{"compound": "Ta2S", "space_group": "P4/nmm", "method": "rVV10", "density of states within about 0.2 eV of the Fermi level [states/eV per atom]": 0.612}
{"compound": "TiCu2", "space_group": "P63/mmc", "system": "(10-10) surface, 8.3 Å film", "method": "DFT-PBEsol", "density of states within about 0.2 eV of the Fermi level [states/eV per atom]": 1.039, "spin polarisation near the Fermi level [%]": 10.76, "largest spin moment on one atom [μB]": 0.858}
{"compound": "Co2PtNi2", "system": "(10-11) film, about 9 Å thick (on the ordered crystal's own axes), with Mn for the outermost Co", "method": "DFT-PBEsol", "density of states within about 0.2 eV of the Fermi level [states/eV per atom]": 1.242, "spin polarisation near the Fermi level [%]": -64.73, "largest spin moment on one atom [μB]": 3.718}
{"compound": "monoclinic Mo8W2Nb", "space_group": "C2/m, monoclinic", "system": "(100) surface plane, 16.8 Å film", "method": "hybrid DFT (HSE06)", "density of states within about 0.2 eV of the Fermi level [states/eV per atom]": 0.516}